First-principles data

monoclinic RbCr3O8 (C2/m, #12) by r2SCAN+rVV10 → bulk modulus 35 GPa
tetragonal Sr3Sc2O5Cl2 (I4/mmm, #139) by PBEsol, harmonic → lowest optical phonon at Γ (negative if imaginary) by PBEsol -34 cm⁻¹, highest phonon at Γ without the LO shift by PBEsol 755 cm⁻¹, lowest phonon among the waves that double the cell (negative if imaginary) by PBEsol -81 cm⁻¹, most imaginary phonon (negative, or 0 if there is none) by PBEsol -81 cm⁻¹, top of the phonon spectrum by PBEsol 805 cm⁻¹